gas-phase negative ion formation via e⁻ + NF₂Br → NF₂ + Br⁻ was studied in B2GP-PLYP-D3(BJ)//ωB97X-D3(BJ) (remark: not checked against measurements), where its thermochemical threshold at 0 K equals -2.35 eV.
the gas-phase reaction e + CrO₂Cl → CrO₂ + Cl⁺ + 2e was studied in r²SCAN-D4//ωB97X-D3(BJ) (remark: not checked against measurements; the double hybrid and the other functionals disagree), where its thermochemical threshold at 0 K equals 17.11 eV.